{"formula": "the reaction CH2CHCHCH2O* + O* → CH2CHCCH2O* + OH* on Ru(10-15)", "xc": "rev-vdW-DF2", "r(C···H) of the scissile bond in the transition structure [Å]": 1.41, "H···O distance in the TS geometry (bond making) [Å]": 1.23, "imaginary frequency of the transition state (magnitude, rigid slab) [cm-1]": 1392, "net Bader charge of the adsorbate at the transition state [e]": -1.53, "ZPE correction to Ea,fwd [eV]": -0.21}